Simulation summary

Crystal	Symmetry	lab value	Theory	Result
Fe4AgAl8	I4/mmm	-	a learned potential, on a structure that the potential relaxed and DFT didn't	mean atomic volume of the structure optimised with a machine-learned potential and not with DFT 14.36 Å³/atom; ΔE_f with both energy and relaxation from an ML potential instead of DFT -0.169 eV atom⁻¹; MLIP energy above competing phases (MLIP-relaxed structure, no DFT relaxation) 115 meV/atom
B2 FeCo	-	ordered moment = 2.9 μB (for Fe), saturation magnetisation = 2.433 T (wairauite)	PBE	maximum local magnetic moment 2.81 μ_B; saturation magnetization 2.30 T; abs((N_↑ − N_↓)/(N_↑ + N_↓)) at E_F 58 %; energetic preference for ferromagnetism over the lowest-lying alternative ordering 223 meV per magnetic atom
Ba2CaPoO6	C2/m	-	r²SCANh	magnetic moment per atom 0.0 μB/atom
GeBrF3	Cmc21	-	rev-vdW-DF2	V/N 22 Å³/atom
Cs2PtCr2S4	Cmme	-	PBE	calculated bandgap energy 0.7 eV
KNaSe	Pnma	-	r²SCAN+rVV10	mass density 2.85 g/cm3; E_compound − E_competing phases -44 meV/atom; E_coh 2.90 eV atom⁻¹
KLi2MnF6	P2/m	-	r²SCAN+U	mass density 2.93 g/cm3; E_compound − E_competing phases 101 meV/atom
NiAs-type titanium arsenide	P63/mmc	-	PBEsol+DMFT at 600 K with a fixed double counting	percentage of magnetic-ion-derived states at the poorer edge of the DMFT gap E_g, reported as 0 if E_g is zero or set by a wide band 0.0 %
Y6FeSb2	P-62m	-	PBE	magnetic moment per atom 0.1 μB/atom
V3Ni	Pm-3n	-	r²SCAN	ΔE_f -0.2 eV atom⁻¹
Hg3Te2At2	R-3m	-	r²SCAN with spin-orbit coupling	r2SCAN+SOC band gap 0.88 eV
ScMnCo2Ge2	Pmn21	-	r²SCAN	mass density 6.93 g/cm3; E_compound − E_competing phases 44 meV/atom; E_coh 4.50 eV atom⁻¹; Fermi-level density of states 0.20 per eV per atom
CsRb2LiCl4	P4/mmm	-	HSE06	calculated bandgap energy 6.2 eV
CuCo2FeS4	C2	-	r²SCAN	magnetic moment per atom 0.0 μB/atom
K2SrTa2O7	I4/mmm	-	PBE	mass density 5.99 g/cm3; E_compound − E_competing phases -53 meV/atom; E_coh 6.20 eV atom⁻¹
Cd3Mn2O5	C2/m	-	r²SCAN+U	abs((N_↑ − N_↓)/(N_↑ + N_↓)) at E_F 0.0 %; energetic preference for ferromagnetism over the lowest-lying alternative ordering -13 meV per magnetic atom